First-principles data

compound	space group	case	functional	remark	result
Ca3YNi8	Cm	-	DFT (r2SCAN)	-	average DOS within approximately ±0.4 eV of the Fermi level 0.802 states/eV per atom
Pd3In7	Im-3m	Bi substituting for Pd, 1 in 12	MACE-MPA-0 (machine-learned potential)	-	energy of substitution 2.09 eV
enargite-type Cu3PSe4	-	Co_Cu center (site 2 of 2), 1 in 12	BLYP	-	total magnetization of the cell 2.069 μ_B; largest local magnetic moment (spin contribution) 1.797 μ_B
MoFeRhNi	I-4m2	(100) surface, 5.5 Å film	DFT (r2SCAN)	-	average DOS within approximately ±0.2 eV of the Fermi level 0.878 states/eV per atom; spin polarisation near the Fermi level -14.32 %; largest local magnetic moment (spin contribution) 3.185 μ_B
LaGa3	#194	Pb_Ga center, 1 in 18	DFT (r2SCAN)	-	average DOS within approximately ±0.4 eV of the Fermi level 0.284 states/eV per atom
ZrV4Ru5	#123	(110)-oriented surface, 4.2 Å film	DFT (PBEsol)	doubtful	average DOS within approximately ±0.2 eV of the Fermi level 1.123 states/eV per atom
Sc3Pt2Sn3	#189	(10-10)-oriented surface, 6.4 Å film	r2SCAN+SOC	-	average DOS within approximately ±0.2 eV of the Fermi level 0.576 states/eV per atom
ordered Sn0.25Ge0.75	#25	(010)-oriented surface, 13.7 Å film, hydrogen-capped	DFT (LDA)	-	calculated bandgap energy 0.00 eV
W2MoSiC4	P3m1	(11-20) surface, 6.2 Å film	mTASK	doubtful: the cells may differ in a second way, such as a distortion that only some of them made, so their differences needn't come from the stated change	average DOS within approximately ±0.2 eV of the Fermi level 0.252 states/eV per atom
In6Ga2P2As5Te	#8	close pair	DFT (LDA)	doubtful: it includes the strain energy of another functional's geometry	energy of the pair relative to the two isolated defects 0.288 eV
Cu3Au-type TiIr3	-	Nb_Ti center, 1 in 8	DFT (PBEsol)	-	energy of substitution 0.33 eV
SrMgPt2Zn	#119	Ca_Sr center, 1 in 5	DFT (PBEsol)	-	average DOS within approximately ±0.4 eV of the Fermi level 0.350 states/eV per atom
Sr5Au2O8	I4/mmm	-	M06	-	calculated bandgap energy 3.90 eV
ZrCoPt2	I4/mmm	(100) surface, 5.8 Å film	hybrid DFT (HSE06)	-	total magnetic moment per atom 0.34 μ_B/atom
Ir2CoPt	#160	-	DFT (PBEsol)	without LO-TO splitting	highest phonon wavenumber at q = 0 (without LO–TO splitting) 265 cm-1
Am	I4/mmm	neutral Am vacancy, 32-atom cell, from the pure elements	DFT (PBEsol)	-	defect formation enthalpy ΔHf 1.42 eV
Ba2MgF6	P-3m1	(10-10) surface, 9.9 Å film	HSE12+SOC	-	E_vac − E_CBM 0.47 eV
CrTiSiN	R3m	(11-20) surface, 8.7 Å film	DFT (PBEsol)	-	total magnetic moment per atom 0.06 μ_B/atom
CaY2Ag6	#191	neutral H_i center, 27-atom cell	DFT (PBEsol)	-	average DOS within approximately ±0.4 eV of the Fermi level 0.557 states/eV per atom
Pb2CdSeTe2	C2/m	(110) surface, 8.3 Å film	TM	doubtful: it includes the strain energy of another functional's geometry	surface energy γ 0.29 J m⁻²
Ge2Bi2Se5	#8	-	PET-OMAD-S (machine-learned potential)	-	formation enthalpy -0.28 eV/atom
WCr2	#194	-	HISS	-	average DOS within approximately ±0.4 eV of the Fermi level 0.661 states/eV per atom
Y6Si2AsTe3	#2	neutral V_Y center (next to 3 Si and 3 Te), 36-atom cell	DFT (PBEsol)	-	average DOS within approximately ±0.4 eV of the Fermi level 0.306 states/eV per atom
CsMnBiCl6	#149	-	r2SCAN+rVV10	doubtful	conduction-band effective mass 1.22 m₀
Ta2Ti3NbMo10	#38	-	MACE-MPA-0 (machine-learned potential)	-	polycrystalline transverse sound velocity 2.588 km/s; Debye temperature from elastic wave velocities 343.2 K
NbNi	#123	-	BEEF-vdW	-	calculated bandgap energy 0.00 eV
CuFeCoGe2	#51	-	SevenNet-0 (machine-learned potential)	-	arithmetic mean of the Voigt and Reuss shear moduli 47.09 GPa; Hill-averaged Young's modulus 126.5 GPa; Hill-averaged Poisson ratio 0.343
Ga3Al2N2As3	#8	neutral V_Ga center (site 3 of 3), 40-atom cell, from the pure elements	r2SCAN-L	doubtful: it includes the strain energy of another functional's geometry	defect formation enthalpy ΔHf 2.09 eV
ordered ScTiCu4In0.5Ga1.5	#139	-	DFT (PBEsol)	-	cell volume per atom 14.7 Å³ per atom
LaIrSb	#157	neutral Sb_Ir center (next to 6 La and 3 Sb), 27-atom cell	optB88-vdW	-	average DOS within approximately ±0.4 eV of the Fermi level 0.493 states/eV per atom
Nb5GaSn2	C2/c	-	hybrid DFT (HSE06)	-	average DOS within approximately ±0.4 eV of the Fermi level 0.467 states/eV per atom
Mg2Rh6C	Fm-3m	-	DFT (PBEsol)	-	frequency of the lowest Γ-point optical mode (negative values denote imaginary frequencies) 106.7 cm-1